In4PAs2Sb [P-42m], neutral P vacancy, 32-atom cell, from the pure elements by MACE-MPA-0+D3(BJ) (machine-learned potential) → E_f 1.28 eV
Ge5Si3 [No. 38], neutral Si on the Ge site (SiGe) (site 3 of 4), Ge-rich environment, 48 atoms per supercell by PET-OMAD-S (machine-learned potential) → E_f -0.03 eV
BaLaNO [No. 26], neutral F at an interstitial site (F_i), 32-atom cell, chemical potentials of the pure elements by SevenNet-l3i5 (machine-learned potential) (remark: doubtful: it relaxed to a cell whose proportions differ from the given one's by over 8%) → E_f -4.54 eV
Ni4Sb4TiZr2 [No. 121], neutral missing Zr atom (VZr), 33-atom cell, chemical potentials of the pure elements by SevenNet-l3i5 (machine-learned potential) → E_f 2.66 eV